Simulation summary

rev-vdW-DF2 gives the Ni_6 cluster on the clean wurtzite ZnO(10-10) surface (lowest-energy isomer identified, without surface reaction) (remark: the same calculation in r2SCAN+rVV10 missed its lab check; rests on an intact structure that is metastable against reacting with the surface) a fragmentation energy into adsorbed clusters of 3 and 3 atoms of 1.14 eV. PBEsol gives a 6-atom Zn cluster on θ-TaN(0001), with a full layer of NH in the places of the next N (lowest form found, unreacted with the surface) (remark: the same calculation in r2SCAN+rVV10 missed its lab check; includes a change of depth between the clusters; an idealized termination) a fragmentation energy into adsorbed clusters of 3 and 3 atoms of 2.04 eV.